- Zr2PtSi2 in #71: r2SCAN+rVV10 net magnetic moment μ 0.00 Bohr magnetons per atom
- Ru2Sn3 in #60: Boltzmann equation in r2SCAN (remark: without scattering by electrons) highest-to-lowest directional ratio of lattice thermal conductivity κ_l at 300 K obtained by solving the BTE with r2SCAN force constants 1.56, r2SCAN BTE phonon thermal conductivity κ_ph in the direction of poorest heat conduction at 300 K 1.37 W/m·K, isotropic average of the lattice thermal conductivity at 300 K at the r2SCAN level 1.73 W/m·K
- Ti2Nb2C3 in #12: anisotropic Eliashberg theory in r2SCAN anisotropic Migdal–Eliashberg critical temperature T_c (r²SCAN, SOC-corrected where applicable) 0.1 K
- aluminum monosulfide in #194: rev-vdW-DF2 atomic volume 21.9 Å³/atom
- ScCoNiSi3 in #139, (118) slab, spin-restricted: r2SCAN surface energy γ 1.98 J/m2
- C6ON4 in #14: the Bethe-Salpeter equation (on r2SCAN's bands, from G0W0's gap) theoretical E_opt (lowest bright exciton, QP gap from G0W0) 6.30 eV
- chalcopyrite BeSiAs2 in #122: r2SCANh electronic dielectric constant 9.15, minimum optical phonon frequency at q = 0 131 1/cm, highest Γ-point phonon frequency including LO–TO splitting 561 1/cm
- Nb5Se2 in I4/mmm: vdW-DF3-opt2 net magnetic moment μ 0.00 Bohr magnetons per atom
- Mg2VO3 in #164: r2SCAN κ-weighted median phonon MFP (r2SCAN, BTE, 300 K) 25.8 nm, 4ph scattering rate Γ_4ph normalised by the total rate for heat-carrying modes at 300 K (BTE with r2SCAN force constants) 7.4 %
- RhPd4 in I4/m: r2SCAN maximum magnetic moment on an individual atom 1.39 Bohr magnetons, μ_0M_s 0.49 T, unsigned degree of spin polarisation at E_F 56 %, energy by which FM order is favored over the best competing order 141 meV per magnetic atom
- Cd2ScSbO6 in #14: r2SCAN rigidity modulus 85 GPa, E-modulus 220 GPa
- Zr2Be2Tl in #127, spin-orbit: if heavy: Ziman's formula (on r2SCAN's electron-phonon coupling, with PBEsol's spin-orbit correction) temperature coefficient of the phonon-limited resistivity at 300 K (r2SCAN, with any spin-orbit correction) 0.405 % per K
- Ca3SbP in #221: r2SCAN+rVV10 rigidity modulus 31 GPa, E-modulus 76 GPa
- antiperovskite Ca3TlN: r2SCAN crystal density 4.75 g/cm³, decomposition energy (negative if stable) 26 meV/atom, cohesive energy per atom 3.39 eV/atom, total density of states (TDOS) at E_F 0.55 per eV per atom
- Zn2Si2SbAs3 in C2: AMSET without the carriers' screening of phonons (r2SCAN's bands fitted to HSE06's, with spin-orbit coupling) μ_h (AMSET, 600 K) 173 cm2/V·s, Seebeck coefficient calculated with AMSET at 600 K and a hole concentration of 10¹⁹ cm⁻³ 349 μV K⁻¹, AMSET-calculated p-type mobility at 600 K along the axis with the second-highest mobility 166 cm2/V·s, inverse hole lifetime due to polar phonons in the impurity-free crystal at 600 K 21.1 per ps, POP share of the total hole scattering rate at 600 K (pure crystal) 88 %, AMSET-predicted p-type electrical conductivity at a carrier density of 10¹⁹ cm⁻³ and T = 600 K 156 S/cm
- ordered Sr0.5Ca0.5TiO3 in #63: MPB, on r2SCAN with the gap of HSE06 short-wavelength limit of anomalous group-velocity dispersion in a waveguide 689 nm